{"compound": "Mg-doped polar orthorhombic ZrO2 (Pca2₁) with Mg on 3.12% of cation sites and charge-compensating vacancies on 1.56% of O sites", "system": "(001) film with εxx = εyy = +3% in the film plane, one quasirandom Zr31MgO63 supercell, monodomain, index 1 for the long axis, index 3 for the polarization direction relative to fluorite", "method": "DFT (LDA)", "remark": "not checked against measurements", "elastic constant C11 [GPa]": 233, "elastic constant C22 [GPa]": 339, "elastic constant C33 [GPa]": 322, "elastic constant C23 [GPa]": 104, "elastic constant C13 [GPa]": 74, "elastic constant C12 [GPa]": 61}
{"compound": "Sc-doped wurtzite AlN with Sc on 29.2% of cation sites", "system": "stress-free, Al34Sc14N48 SQS supercell, one configuration, monodomain", "method": "r²SCAN+rVV10", "elastic constant C11 [GPa]": 323, "elastic constant C12 [GPa]": 149, "elastic constant C13 [GPa]": 132, "elastic constant C33 [GPa]": 234, "elastic constant C44 [GPa]": 104}
{"compound": "Gd-doped polar orthorhombic HfO2 (Pca2₁) with Gd on 6.25% of cation sites and charge-compensating vacancies on 1.56% of O sites", "system": "(001) film with εxx = εyy = 0% in the film plane, one quasirandom Hf30Gd2O63 supercell, monodomain, index 1 for the long axis, index 3 for the polarization direction relative to fluorite", "method": "DFT-PBEsol", "remark": "not checked against measurements", "elastic constant C11 [GPa]": 367, "elastic constant C22 [GPa]": 376, "elastic constant C33 [GPa]": 372, "elastic constant C23 [GPa]": 126, "elastic constant C13 [GPa]": 116, "elastic constant C12 [GPa]": 147}
{"compound": "HfO2 (polar orthorhombic, Pca2_1) co-doped with Gd on 12.5% and Si on 6.25% of cation sites, with charge-compensating vacancies on 3.12% of the O sublattice", "system": "0 GPa, Hf26Gd4Si2O62 quasirandom supercell, single configuration, single domain, 1-axis on the long axis, 3-axis on the polarization vector as defined from cubic fluorite", "method": "DFT-PBEsol", "remark": "not checked against measurements; the polar phase is strongly distorted", "elastic constant C11 [GPa]": 110, "elastic constant C22 [GPa]": 264, "elastic constant C33 [GPa]": 204, "elastic constant C23 [GPa]": 15, "elastic constant C13 [GPa]": -38, "elastic constant C12 [GPa]": -5}
{"compound": "wz-AlN:Sr,Si with 8.33% Sr and 8.33% Si as percentages of all cation sites", "system": "stress-free, Al40Sr4Si4N48 SQS supercell, one configuration, monodomain", "method": "hybrid DFT (HSE06)", "remark": "not checked against measurements", "elastic constant C11 [GPa]": 336, "elastic constant C12 [GPa]": 127, "elastic constant C13 [GPa]": 110, "elastic constant C33 [GPa]": 336, "elastic constant C44 [GPa]": 100}
{"compound": "wz-AlN:B,La with 8.33% B and 8.33% La as percentages of all cation sites", "system": "stress-free, Al40B4La4N48 SQS supercell, one configuration, monodomain", "method": "r²SCAN+rVV10", "remark": "not checked against measurements", "elastic constant C11 [GPa]": 308, "elastic constant C12 [GPa]": 121, "elastic constant C13 [GPa]": 117, "elastic constant C33 [GPa]": 325, "elastic constant C44 [GPa]": 94}
{"compound": "wurtzite Al0.67Sc0.33N with B on 8.33% of the cation sites", "system": "(0001) film at -1% biaxial strain, one quasi-random Al28Sc16B4N48 cell, single domain", "method": "DFT-PBEsol", "remark": "not checked against measurements", "elastic constant C11 [GPa]": 291, "elastic constant C12 [GPa]": 154, "elastic constant C13 [GPa]": 123, "elastic constant C33 [GPa]": 187, "elastic constant C44 [GPa]": 86}
{"compound": "wurtzite Al0.75Sc0.25N with Ca on 4.17% of the cation sites and Si on 4.17% of the cation sites", "system": "stress-free, one quasi-random Al32Sc12Si2Ca2N48 cell, single domain", "method": "DFT (r2SCAN)", "remark": "not checked against measurements", "elastic constant C11 [GPa]": 309, "elastic constant C12 [GPa]": 144, "elastic constant C13 [GPa]": 124, "elastic constant C33 [GPa]": 246, "elastic constant C44 [GPa]": 99}
{"compound": "wurtzite ZnO with Li on 16.7% of the cation sites and In on 16.7% of the cation sites", "system": "stress-free, one quasi-random Zn32Li8In8O48 cell, single domain", "method": "DFT-PBEsol", "remark": "not checked against measurements; the gap is narrow, which makes responses unsure", "elastic constant C11 [GPa]": 157, "elastic constant C12 [GPa]": 93, "elastic constant C13 [GPa]": 84, "elastic constant C33 [GPa]": 126, "elastic constant C44 [GPa]": 33}
{"compound": "polar orthorhombic (Pca21) HfO2 with Al on 6.25% of the cation sites and compensating vacancies on 1.56% of the O sites", "system": "(111) film at 0% biaxial strain, one quasi-random Hf30Al2O63 cell, single domain, axis 1 the long one and 3 along the polarization as counted from fluorite", "method": "DFT (r2SCAN)", "remark": "not checked against measurements", "elastic constant C11 [GPa]": 320, "elastic constant C22 [GPa]": 396, "elastic constant C33 [GPa]": 407, "elastic constant C23 [GPa]": 133, "elastic constant C13 [GPa]": 94, "elastic constant C12 [GPa]": 123}
{"compound": "wz-AlN:Ca,Zr with 16.7% Ca and 16.7% Zr as percentages of all cation sites", "system": "(0001) film, equibiaxial strain +3%, one SQS realization (Al32Ca8Zr8N48), single polarization domain", "method": "DFT (LDA)", "remark": "not checked against measurements", "elastic constant C11 [GPa]": 245, "elastic constant C12 [GPa]": 122, "elastic constant C13 [GPa]": 113, "elastic constant C33 [GPa]": 152, "elastic constant C44 [GPa]": 97}
{"compound": "wurtzite-type Al0.67Sc0.33N doped with magnesium on 4.17% of the cation sites and oxygen on 4.17% of the anion sites", "system": "stress-free, Al30Sc16Mg2N46O2 SQS supercell, one configuration, monodomain", "method": "DFT (r2SCAN)", "remark": "not checked against measurements", "elastic constant C11 [GPa]": 304, "elastic constant C12 [GPa]": 148, "elastic constant C13 [GPa]": 131, "elastic constant C33 [GPa]": 190, "elastic constant C44 [GPa]": 103}
{"compound": "Ni-doped polar orthorhombic ZrO2 (Pca2₁) with Ni on 3.12% of cation sites and charge-compensating vacancies on 1.56% of O sites", "system": "0 GPa, Zr31NiO63 quasirandom supercell, single configuration, single domain, 1-axis on the long axis, 3-axis on the polarization vector as defined from cubic fluorite", "method": "r²SCAN+rVV10", "remark": "not checked against measurements", "elastic constant C11 [GPa]": 354, "elastic constant C22 [GPa]": 372, "elastic constant C33 [GPa]": 370, "elastic constant C23 [GPa]": 125, "elastic constant C13 [GPa]": 109, "elastic constant C12 [GPa]": 139}
{"compound": "polar o-phase of ZrO2 (Pca2_1) with Sn substituting 6.25% of the cations and 3.12% of the O sites left vacant without charge compensation", "system": "0 GPa, Zr30Sn2O62 quasirandom supercell, single configuration, single domain, 1-axis on the long axis, 3-axis on the polarization vector as defined from cubic fluorite", "method": "DFT (r2SCAN)", "remark": "not checked against measurements", "elastic constant C11 [GPa]": 313, "elastic constant C22 [GPa]": 341, "elastic constant C33 [GPa]": 346, "elastic constant C23 [GPa]": 115, "elastic constant C13 [GPa]": 88, "elastic constant C12 [GPa]": 110}
{"compound": "Gd-doped wurtzite AlN with Gd on 33.3% of cation sites", "system": "(0001) film, equibiaxial strain 0%, one SQS realization (Al32Gd16N48), single polarization domain", "method": "DFT (r2SCAN)", "remark": "not checked against measurements", "elastic constant C11 [GPa]": 245, "elastic constant C12 [GPa]": 124, "elastic constant C13 [GPa]": 116, "elastic constant C33 [GPa]": 238, "elastic constant C44 [GPa]": 68}
{"compound": "wurtzite AlN with Zn on 8.33% of the cation sites and Zr on 8.33% of the cation sites", "system": "(0001) film at 0% biaxial strain, one quasi-random Al40Zn4Zr4N48 cell, single domain", "method": "DFT (r2SCAN)", "remark": "not checked against measurements", "elastic constant C11 [GPa]": 357, "elastic constant C12 [GPa]": 141, "elastic constant C13 [GPa]": 114, "elastic constant C33 [GPa]": 322, "elastic constant C44 [GPa]": 105}